{"compound": "hydroxylated α-Al2O3(0001), with 15.3 bridging OH per nm²", "system": "band of the O-H stretch of hydrogen-bonded OH bonded to two Al (one mode per cell) at the reacting site before the step O-H* + O-SiMe2(NMe2)* → (O)2SiMe2* + HNMe2 (earlier: SiMe2(NMe2)2 binds at O-H and loses NMe2 as HNMe2), 1.4 nm² cell", "method": "DFT (PBEsol)", "remark": "such values missed their lab check in r2SCAN+rVV10", "harmonic wavenumber [cm-1]": 2925}
{"compound": "H2* → 2 H* on cobalt/silicon-terminated CoSi(100) precovered with 17.9 hydrogen atoms per square nanometre", "system": "surface cell area 1.17 nm²", "method": "RPBE//rev-vdW-DF2", "remark": "not checked against measurements", "reaction energy (each species adsorbed separately) [eV]": 0.23}
{"compound": "Ta(110) (clean surface)", "system": "surface Ta atom (bonded to 10 Ta, and to N of the adsorbate; level with the adsorbate-free surface's top heavy atom; one of 2 alike) beside adsorbed atomic N, surface concentration Γ = 0.81 nm⁻²", "method": "RPBE ΔSCF on r²SCAN+rVV10 geometries", "core-level Ta 4f7/2 binding energy (from the Fermi level, calibrated to one measured line) [eV]": 22.25, "core-level Ta 4f7/2 binding-energy shift (relative to the substrate's own line) [eV]": 0.69}
{"compound": "Si3Ge:Te (P-4m2, [Te] = 3.8×10²⁰ cm⁻³, 3.12% of Ge sites)", "system": "neutral dopants arranged periodically in an ordered alloy, fixed undoped r2SCAN cell, without spin-orbit interaction", "method": "TASK on r²SCAN geometries", "remark": "not checked against measurements", "dopant scattering potential for electrons (rms matrix element times cell volume, between states 0.57 Å⁻¹ apart and 0.21 eV from the band edge) [eV Å³]": 90}
{"compound": "initially unpassivated gold (111) surface with oxygen adsorbed to an areal density of 13.7 atoms/nm²", "system": "removal of one surface atom as Au(g), 0.87 nm² surface cell", "method": "rev-vdW-DF2//r²SCAN+rVV10", "remark": "not checked against measurements; a rebuilt layer, which a real surface needn't reach; an upper bound", "removal energy (at the easiest site found, with any ligands taken from the surface) [eV]": 3.94}
{"compound": "monoclinic HfO2", "space_group": "P21/c", "system": "Sn_{Hf}–Sc_{Hf}, charge 0, spin 1/2, about C1 symmetry, nucleus: Hf with 7 O at 2.03 to 2.21 Å, 2.14 Å from the atom with the most spin", "method": "r²SCAN on HSE06 geometries", "remark": "the isotropic part lacks core polarization", "isotropic ¹⁷⁷Hf hyperfine coupling a [MHz]": -17.7, "axial ¹⁷⁷Hf hyperfine coupling b (A∥ = a + 2b) [MHz]": -0.66}
{"compound": "β-Si3N4(10-10) with 4.5 × 10¹⁴ NH2/cm² and 4.5 × 10¹⁴ NH/cm²", "system": "etch step (*N)SiF3 + HF(g) + H2O(g) → *NH + H2O(g) + SiF4(g) (HF breaking the last Si-N back bond, with H2O as the proton's relay; once the site has reacted with 2 HF; the site also has a dative bond to *NH2), 1.32 nm² surface cell", "method": "transition-state theory on HSE06-D3(BJ)//r²SCAN+rVV10 with a ωB97M-V cluster correction", "remark": "r2SCAN+rVV10 missed its lab check on barriers", "log10 of the rate constant of crossing the barrier in s⁻¹ (from the adsorbed state, 25 °C)": -7.7, "log10 of the rate constant of crossing the barrier in s⁻¹ (from the adsorbed state, 250 °C)": 0.9, "log10 of the rate constant of crossing the barrier in s⁻¹ (from the adsorbed state, 600 °C)": 5.4}
{"compound": "the reaction NH* → H* + N* on Al/Ni-terminated NiAl(110) precovered with 7.5 Al(CH3) per nm²", "system": "0.94 nm² cell", "method": "harmonic transition-state theory on optB88-vdW//rev-vdW-DF2", "remark": "the same calculation in rev-vdW-DF2 missed its lab check on clean surfaces' barriers; the barrier may be too high, as the path starts above the reactants' lowest state; the surface itself rearranges; the layer rearranges into a higher form than its reference, and a lower one may exist", "log10 of the backward rate constant in s⁻¹ (300 °C, per site at unit coverages)": -4.5}